## complex of one oxygen vacancy and 2 hydrogen atoms near the a-HfO₂/a-InGaZn₄O₇ interface, 0.9 Å deep in a-InGaZn₄O₇, measured from interface 2
TASK results
remark: one site in one model; a metastable level in HSE06; the glass itself may hold the carrier; the passivant doesn't stay bonded at the defect; the defect moves or rebonds away from this site; includes a wider rearrangement of the stack; its depth differs with its charge; the same calculation in HSE06 missed its lab check
(+3/+2) charge transition level above the VBM of amorphous InGaZn₄O₇: 0.06 eV

## O vacancy with added NH near the a-Al₂O₃/a-InGaZn₄O₇ interface, 0.1 Å deep in a-Al₂O₃, measured from interface 1
hybrid DFT (HSE06) results
remark: one site in one model; the passivant doesn't stay bonded at the defect; includes a wider rearrangement of the stack; this method missed its lab check
(+2/0) charge transition level above the VBM of amorphous InGaZn₄O₇: 1.51 eV